Within DD-r²SCAN, Si on Ga's site next to a vacancy of Ga in wurtzite GaN (P63mc) (in its lowest form at each charge) (remark: the spin is unsure; not checked against measurements) is found to have an Ω_rel at q = 0 of -2.5 Å3, a rate of change of formation energy with (001) in-plane biaxial tensile strain at charge 0 of 38 meV/%, a strain sensitivity of the defect formation energy under [100] uniaxial tensile stress, signed minimum over orientations (q = 0) of -18 meV/% and a dE_f/dε for uniaxial stress ∥ [100] (ε > 0 in tension, q = 0, max. over orientations) of 33 meV/%. Sc on Hf's site next to Ta on Hf's site in HfO2 (Pca21) (in its lowest form at each charge) was studied in r2SCAN meta-GGA (remark: not checked against measurements), where its Ω_rel at q = 0 equals -2.7 Å3, its rate of change of formation energy with (001) in-plane biaxial tensile strain at charge 0 equals 59 meV/% and its ∂E_form/∂ε for [100] uniaxial loading with free lateral relaxation, tensile strain positive, charge 0 equals 15 meV/%. Within HSE06 hybrid DFT, the Si_{B}-Si_{B} associate in cubic BAs (energetically preferred configuration in each charge state) (remark: the pair may not be bound; not checked against measurements) is found to have a defect relaxation volume in charge state +2 at EF = E_VBM of 28.2 Å3, a trace of the relaxation volume tensor for q = +2, EF at the CBM of 26.1 Å3, a biaxial strain coefficient of the defect formation energy ((001) plane, tensile positive), lowest value over all orientations, charge state +2, Fermi energy at the valence-band edge of -395 meV/%, a max. slope of formation energy vs. (001) biaxial tensile strain across orientational variants of the defect, q = +2, EF = VBM of -382 meV/%, a dE_f/dε for uniaxial stress ∥ [110] (ε > 0 in tension, q = +2, EF = E_VBM, min. over orientations) of -196 meV/% and a maximum strain derivative of the defect formation energy over orientations, uniaxial tension along [110], charge state +2, Fermi level at the VBM of -179 meV/%. La on Zr's site next to Ta on Zr's site in monoclinic ZrO2 (P21/c) (in its lowest form at each charge) was studied in r2SCAN meta-GGA (remark: not checked against measurements), where its Ω_rel at q = 0 equals 8.8 Å3, its rate of change of formation energy with (001) in-plane biaxial tensile strain at charge 0 equals -156 meV/% and its ∂E_form/∂ε for [100] uniaxial loading with free lateral relaxation, tensile strain positive, charge 0 equals -49 meV/%. Al on Ge's site next to Al on Ge's site in alpha-quartz GeO2 (P3121) (in its lowest form at each charge) was studied in DD-r²SCAN (remark: the pair may not be bound; not checked against measurements), where its defect relaxation volume in charge state -2 at EF = E_VBM equals 3.0 Å3, its trace of the relaxation volume tensor for q = -2, EF at the CBM equals -12.2 Å3, its ∂E^f/∂ε_biax, (001) plane, tensile ε > 0, q = -2, EF = VBM equals -22 meV/%, its dE_f/dε for uniaxial stress ∥ [100] (ε > 0 in tension, q = -2, EF = E_VBM, min. over orientations) equals -12 meV/% and its maximum strain derivative of the defect formation energy over orientations, uniaxial tension along [100], charge state -2, Fermi level at the VBM equals -5 meV/%. Within r2SCAN meta-GGA, the Sb_{Si}-Te_{Si} associate in Si (energetically preferred configuration in each charge state) is found to have an Ω_rel at q = 0 of 22.5 Å3, a rate of change of formation energy with (001) in-plane biaxial tensile strain at charge 0 of -172 meV/%, a strain sensitivity of the defect formation energy under [110] uniaxial tensile stress, signed minimum over orientations (q = 0) of -96 meV/% and a dE_f/dε for uniaxial stress ∥ [110] (ε > 0 in tension, q = 0, max. over orientations) of -65 meV/%. The Hf_{Y}-O_{i} associate in bixbyite Y2O3 (energetically preferred configuration in each charge state) was studied in DD-r²SCAN (remark: not checked against measurements), where its defect relaxation volume in charge state +1 at EF = E_VBM equals -0.4 Å3, its trace of the relaxation volume tensor for q = +1, EF at the CBM equals 4.3 Å3, its biaxial strain coefficient of the defect formation energy ((001) plane, tensile positive), lowest value over all orientations, charge state +1, Fermi energy at the valence-band edge equals -40 meV/%, its max. slope of formation energy vs. (001) biaxial tensile strain across orientational variants of the defect, q = +1, EF = VBM equals 40 meV/%, its dE_f/dε for uniaxial stress ∥ [110] (ε > 0 in tension, q = +1, EF = E_VBM, min. over orientations) equals -63 meV/% and its maximum strain derivative of the defect formation energy over orientations, uniaxial tension along [110], charge state +1, Fermi level at the VBM equals 49 meV/%. Within HSE06 hybrid DFT, the Cl_{Se}-In_{Zn} associate in ZnSe (energetically preferred configuration in each charge state) (remark: the pair may not be bound; not checked against measurements) is found to have a defect relaxation volume in charge state +2 at EF = E_VBM of 23.3 Å3, a trace of the relaxation volume tensor for q = +2, EF at the CBM of 46.4 Å3, a ∂E^f/∂ε_biax, (001) plane, tensile ε > 0, q = +2, EF = VBM of -77 meV/%, a dE_f/dε for uniaxial stress ∥ [110] (ε > 0 in tension, q = +2, EF = E_VBM, min. over orientations) of -41 meV/% and a maximum strain derivative of the defect formation energy over orientations, uniaxial tension along [110], charge state +2, Fermi level at the VBM of -36 meV/%. Cl on O's site next to a vacancy of O in θ-Al2O3 (C2/m) (in the lowest form on its migration path) was studied in DD-r²SCAN (remark: a rival form or path lies close; not checked against measurements), where its defect relaxation volume in charge state +1 at EF = E_VBM equals 6.7 Å3 and its trace of the relaxation volume tensor for q = +1, EF at the CBM equals 13.9 Å3. Within DD-r²SCAN, Al on Ge's site next to C on Ge's site in diamond-cubic Ge (Fd-3m) (in its lowest form at each charge) is found to have a defect relaxation volume in charge state -1 at EF = E_VBM of -26.0 Å3, a trace of the relaxation volume tensor for q = -1, EF at the CBM of -33.7 Å3, a ∂E^f/∂ε_biax, (001) plane, tensile ε > 0, q = -1, EF = VBM of 156 meV/% and a linear coefficient of E_f(ε) for uniaxial stress in the [110] direction, ε > 0 in tension, charge state -1, εF at the VBM of 76 meV/%. The Nb_{Ta}-V_{Ta} associate in cubic TaC (in the lowest-energy configuration along its migration path) was studied in DFT (PBEsol) (remark: a rival form or path lies close; not checked against measurements), where its relaxation volume equals -2.5 Å3. The Cu_{Ga}-S_{As} associate in GaAs (energetically preferred configuration in each charge state) was studied in r2SCAN meta-GGA, where its Ω_rel at q = 0 equals -10.0 Å3, its biaxial strain coefficient of the defect formation energy ((001) plane, tensile positive), lowest value over all orientations, charge state 0 equals 44 meV/%, its largest (most positive or least negative) strain derivative of the formation energy among defect orientations, (001) biaxial tension, q = 0 equals 67 meV/%, its strain sensitivity of the defect formation energy under [110] uniaxial tensile stress, signed minimum over orientations (q = 0) equals 13 meV/% and its dE_f/dε for uniaxial stress ∥ [110] (ε > 0 in tension, q = 0, max. over orientations) equals 53 meV/%. Within DD-r²SCAN, Al on Zr's site next to Y on Hf's site in HfZrO4 (Pc) (an ordered alloy, in its lowest form at each charge) (remark: not checked against measurements) is found to have a defect relaxation volume in charge state -2 at EF = E_VBM of 4.5 Å3, a trace of the relaxation volume tensor for q = -2, EF at the CBM of 0.2 Å3, a ∂E^f/∂ε_biax, (001) plane, tensile ε > 0, q = -2, EF = VBM of -34 meV/% and a linear coefficient of E_f(ε) for uniaxial stress in the [100] direction, ε > 0 in tension, charge state -2, εF at the VBM of 20 meV/%. Vanadium (V, which isn't a vacancy) on Si's site in 3C-SiC (F-43m) (in its lowest form at each charge) was studied in HSE06 hybrid DFT (remark: not checked against measurements), where its defect relaxation volume in charge state -1 at EF = E_VBM equals 6.3 Å3, its trace of the relaxation volume tensor for q = -1, EF at the CBM equals 6.7 Å3, its ∂E^f/∂ε_biax, (001) plane, tensile ε > 0, q = -1, EF = VBM equals -121 meV/% and its linear coefficient of E_f(ε) for uniaxial stress in the [110] direction, ε > 0 in tension, charge state -1, εF at the VBM equals -64 meV/%. Within HSE06 hybrid DFT, the C_{Si}-Zr_{Si} associate in low quartz (SiO2) (energetically preferred configuration in each charge state) (remark: not checked against measurements) is found to have a defect relaxation volume in charge state +1 at EF = E_VBM of 17.7 Å3 and a trace of the relaxation volume tensor for q = +1, EF at the CBM of 34.5 Å3. He migration by the interstitial mechanism in Pd2Si (P-62m) (at the highest saddle for diffusion within the (001) plane, He next to 3 Pd) was studied in r2SCAN meta-GGA (remark: rough, from a coarse k-mesh), where its relaxation volume equals 11.9 Å3. The Ga_{In}-O_{i} associate in bixbyite In2O3 (Ia-3) (energetically preferred configuration in each charge state) was studied in DD-r²SCAN (remark: not checked against measurements), where its Ω_rel at q = 0 equals -0.5 Å3, its biaxial strain coefficient of the defect formation energy ((001) plane, tensile positive), lowest value over all orientations, charge state 0 equals -16 meV/%, its largest (most positive or least negative) strain derivative of the formation energy among defect orientations, (001) biaxial tension, q = 0 equals 37 meV/%, its strain sensitivity of the defect formation energy under [110] uniaxial tensile stress, signed minimum over orientations (q = 0) equals -42 meV/% and its dE_f/dε for uniaxial stress ∥ [110] (ε > 0 in tension, q = 0, max. over orientations) equals 33 meV/%. Within r2SCAN meta-GGA, the O_{i}-V_{Al} associate in Al2Ti (Cmmm) (V_Al on the 2b site, cell setting with a < b) is found to have a ΔV_rel, 216-site supercell of -0.9 Å3, a minimum interatomic distance between the defect atom and Al of 1.97 Å, a separation between the O defect and the vacancy center of 2.04 Å and a Bader charge of the O defect atom of -1.68 e. Within HSE06 hybrid DFT, a Br_{i} center in fluorite CaF2 (in the lowest-energy configuration along its migration path) (remark: not checked against measurements) is found to have a defect relaxation volume in charge state -1 at EF = E_VBM of 40.4 Å3 and a trace of the relaxation volume tensor for q = -1, EF at the CBM of 28.2 Å3. One O atom captured by the B monovacancy in HfB2 (P6/mmm) (O coordinated by 1 B) was studied in r2SCAN meta-GGA (remark: rough, from a coarse k-mesh), where its relaxation volume equals 5.3 Å3. The rearranged defect that replaces one Al with N in OsAl (Pm-3m) was studied in r2SCAN meta-GGA (remark: may depend on the cell's size; probably only metastable against splitting into two defects), where its ΔV_rel, 216-site supercell equals 6.2 Å3, its minimum interatomic distance between the defect atom and Al equals 1.83 Å and its Bader charge of the N defect atom equals -1.78 e. The N_{O}-Zr_{Sc} associate in bixbyite Sc2O3 (energetically preferred configuration in each charge state) was studied in r2SCAN meta-GGA (remark: not checked against measurements), where its defect relaxation volume in charge state -2 at EF = E_VBM equals 9.7 Å3, its trace of the relaxation volume tensor for q = -2, EF at the CBM equals 7.1 Å3, its biaxial strain coefficient of the defect formation energy ((001) plane, tensile positive), lowest value over all orientations, charge state -2, Fermi energy at the valence-band edge equals -122 meV/%, its max. slope of formation energy vs. (001) biaxial tensile strain across orientational variants of the defect, q = -2, EF = VBM equals -121 meV/%, its dE_f/dε for uniaxial stress ∥ [110] (ε > 0 in tension, q = -2, EF = E_VBM, min. over orientations) equals -80 meV/% and its maximum strain derivative of the defect formation energy over orientations, uniaxial tension along [110], charge state -2, Fermi level at the VBM equals -12 meV/%. N on O's site next to Ti on Hf's site in HfSiO4 (I41/amd) (in its lowest form at each charge) was studied in DD-r²SCAN (remark: not checked against measurements), where its Ω_rel at q = 0 equals -4.5 Å3. N trapped at a vacancy in Ta (Im-3m) (N next to 6 Ta) was studied in r2SCAN meta-GGA (remark: rough, from a coarse k-mesh), where its relaxation volume equals -2.8 Å3.